At the HSE06 on r2SCAN geometries level, an O atom (bonded to 1 In, 2 Ga and 1 Zn; 2.70 Å from the defect) at an O vacancy (charge 0; the missing O was bonded to 1 In, 1 Ga and 1 Zn; nearest metals Zn at 1.6 Å, Ga at 1.9 Å, In at 1.9 Å, Ga at 2.6 Å and Ga at 3.0 Å) in InGaZnO4 with an amorphous structure (remark: such values missed their lab check; a learned potential made the glass) shows a C_Q (e²qQ/h) of ¹⁷O of -3.94 MHz.